Mn5Si3-type Y₅Si₃ by LDA => density of states within about 0.4 eV of the Fermi level 0.694 states/eV per atom
Ti₂IrRhCo₂Al₂ in P4̄m2, tetragonal, copper-on-cobalt substitution (site 1 of 2), 1 in 8 by HSE06 => density of states within about 0.4 eV of the Fermi level 0.266 states/eV per atom, spin polarisation near the Fermi level 65.89 %, net spin moment of the cell 6.001 μB, largest spin moment on one atom 1.580 μB
CdAl4SbAs3Se in Pm by HSE06 => formation energy -0.57 eV/atom
Hf₃Ni₂Si₃Ge in Cm, monoclinic by r2SCAN => density of states within about 0.4 eV of the Fermi level 0.341 states/eV per atom, energy of mixing from Hf3Ni2Si4 and Hf3Ni2Ge4 in the C2/m structure -4.136 meV/atom
Cu4Mg2SiGeSe7S in Pm by LDA => mean electron effective mass 0.11 m_e
Pt₃In₂Sb in Cmcm, orthorhombic, (010) face, 7.1 Å film by HSE06 (remark: doubtful: it includes the strain energy of another functional's geometry) => surface energy 0.89 J/m2
La₂GeS₅ in Pbam, orthorhombic, (100) face, 7.7 Å film by r2SCAN+rVV10 => electron affinity 5.40 eV
Sr₃AsClBr₂ in P4/mmm, tetragonal, selenium-on-bromine substitution, 1 in 8 by r2SCAN => lattice constant a 6.166 Å, lattice constant c 6.264 Å, mean distance from the doped site to its 4 nearest neighbours 2.983 Å, change in volume per atom -0.205 %
BiTeS in C2/m, (010) surface, 4.3 Å film by r2SCAN => electron affinity 4.10 eV
Rh₃GeBi₂ in Cmc2₁, orthorhombic, (010) face, 10.1 Å film by HSE06 (remark: doubtful: the cell, or its vacuum, may be too small for this result) => density of states within about 0.2 eV of the Fermi level 0.383 states/eV per atom
Pb5SSe2Te2 in C2/m, (010) surface, 6.6 Å film by HSEsol => ionization energy 4.56 eV
B₄PAs₂Sb in Cm, monoclinic, tellurium-on-arsenic substitution (site 1 of 2), 1 in 12 by r2SCAN => substitution energy 2.58 eV
Ca2MgS3 in Immm, (001) surface, 11.6 Å film by PET-OMat-S+D3(BJ) (machine-learned potential) => surface energy 1.14 J/m2
WSi in P4/nmm, tetragonal by HISS => computed band gap 0.00 eV
InGa₂P₂Sb in Cm, monoclinic, neutral gallium monovacancy (next to 2 P and 2 Sb), 36-atom cell by EV93 => computed widest gap near the Fermi level 0.454 eV, computed gap between filled and empty levels 0.000 eV
ordered Mg₀.₅Zn₀.₅Hf₂O₅ in Amm2, orthorhombic by MACE-MPA-0 (machine-learned potential) => volume 13.7 Å³/atom
BaCa₂PSb in P4mm, tetragonal by PBE0-1/3 => computed band gap 3.36 eV
ZrTiCuAu₃ in Imm2, orthorhombic by r2SCAN => density of states within about 0.4 eV of the Fermi level 0.404 states/eV per atom, spin polarisation near the Fermi level 32.64 %, largest spin moment on one atom 0.776 μB, energy of mixing from Zr2CuAu3 and Ti2CuAu3 in the P4mm structure -7.011 meV/atom
ZnIn₂Se₃S in Cm, monoclinic by B1WC (remark: doubtful: it includes the strain energy of another functional's geometry) => energy of mixing from ZnIn2Se4 and ZnIn2S4 in the P-42m structure 2.716 meV/atom
gallium antimonide in R3̄m, rhombohedral, neutral gallium monovacancy, 28-atom cell by PBEsol => density of states within about 0.4 eV of the Fermi level 0.204 states/eV per atom
MnGaGe in P4/nmm by r2SCAN => density of states within about 0.4 eV of the Fermi level 0.459 states/eV per atom, spin polarisation near the Fermi level -18.26 %, largest spin moment on one atom 3.319 μB; vs experimental value: ordered moment = 1.66 μB (Cu2Sb type, for Mn, M(I) site)
A15 Ti₃Ir in Pm3̄n, cubic, magnesium-on-iridium substitution, 25% Mg by LDA => density of states within about 0.4 eV of the Fermi level 1.426 states/eV per atom
La3W2N6 in I4/mmm, (101) surface, 7.8 Å film by PET-OMAD-S (machine-learned potential) => surface energy 0.98 J/m2
In₂F₃ in C2/m, monoclinic by AM05 (remark: without LO-TO splitting) => highest zone-center phonon frequency 374 cm-1
Y₂Mo₂O₇ in Fd3̄m, cubic by PBEsol => density of states within about 0.4 eV of the Fermi level 0.310 states/eV per atom, spin polarisation near the Fermi level 82.56 %, largest spin moment on one atom 1.071 μB
SrAg₂GaGe in I4mm, tetragonal, (100) face, 9.0 Å film by PBEsol => computed band gap 0.00 eV
CrMoCN in P3̄m1, trigonal, neutral native nitrogen interstitial, 32-atom cell by optB88-vdW => density of states within about 0.4 eV of the Fermi level 0.373 states/eV per atom
Pt₄NiGa in Cmmm, orthorhombic, (100) face, 7.8 Å film by v2-sregTM => work function 5.28 eV
triclinic copper(II) tungstate in P1̄, triclinic, titanium-on-copper substitution, 1 in 4 by PBEsol (remark: not the ground state) => substitution energy -7.04 eV
WCo in P6₃/mmc, hexagonal, iridium-on-cobalt substitution, 1 in 18 by PBEsol => density of states within about 0.4 eV of the Fermi level 0.908 states/eV per atom
SrMg₈Ir₄ in I4/mmm, tetragonal, neutral interstitial boron atom, 52-atom cell, from the pure elements by r2SCAN (remark: doubtful: the cells may differ in a second way, such as a distortion that only some of them made, so their differences needn't come from the stated change) => formation energy 0.22 eV
HfRu2Si2 in I4/mmm, Ge substituting for Si, 1 in 10 by r2SCAN => density of states within about 0.4 eV of the Fermi level 0.359 states/eV per atom